DFT results

- orthorhombic ThFe2AlC in Cmcm: DFT-r2SCAN magnetic moment 0.0 μB per atom
- monoclinic MnCuZnP2 in P2_1/c: r2SCAN+rVV10 magnetic moment 0.0 μB per atom
- triclinic C5H4 in P1: r2SCAN+rVV10 magnetic moment 0.0 μB per atom
- RhGa3P2 in I-4m2: r2SCAN+rVV10 magnetic moment 0.0 μB per atom